{"compound": "gas-phase dissociative ionization e⁻ + SiMeF → SiF⁺ + CH3 + 2 e⁻", "method": "r²SCAN-D4//ωB97X-D3(BJ)", "remark": "not checked against measurements", "thermochemical threshold energy at 0 K [eV]": 10.56}